Simulation summary

## PbGeO3 in R-3, temperature: 300, mass of: Pb, mass: 118.7
Boltzmann equation in r²SCAN+rVV10, with Pb's mass set to 118.7 results
share of the lattice thermal conductivity that is tunnelling between modes at 300 K by the Boltzmann equation in r2SCAN, with one element's mass changed: 1.75 %
share of the heat-carrying phonons' scattering that is by four-phonon collisions at 300 K by the Boltzmann equation in r2SCAN, with one element's mass changed: 2.6 %
free path beyond which half of the heat is carried at 300 K by the Boltzmann equation in r2SCAN, with one element's mass changed: 97.1 nm
lattice thermal conductivity along a at 300 K by the Boltzmann equation in r2SCAN, with one element's mass changed: 20.27 W/(m K)
lattice thermal conductivity along b at 300 K by the Boltzmann equation in r2SCAN, with one element's mass changed: 20.27 W/(m K)
lattice thermal conductivity along c at 300 K by the Boltzmann equation in r2SCAN, with one element's mass changed: 2.17 W/(m K)